formula	space group	theory	calculated E_gap with SO coupling [eV]
Zr3Ir2	P-3m1	r2SCAN meta-GGA	0.00
TiPt12In3	P4/mmm	r2SCAN meta-GGA	0.00
La4BiAsS2	P2/m	r2SCAN+rVV10	0.00
PuAu2Zn3	P6/mmm	r2SCAN meta-GGA	0.00
LaPd9Bi2	P4/mmm	r2SCAN meta-GGA	0.00
IrSb2O6	P4_2/mnm	HSE06 hybrid DFT	0.00
YWN2	Pnma	HSE06 hybrid DFT	0.00
LaYPtGa	Amm2	r2SCAN meta-GGA	0.00
Y5Al2Sb	I4/mcm	r2SCAN meta-GGA	0.00
Mg5Pt2Ga5	C2/m	r2SCAN meta-GGA	0.00
Sr2CuSbP	Cmc21	r2SCAN+rVV10	0.00
Y7Pt2Bi2	Imm2	r2SCAN meta-GGA	0.00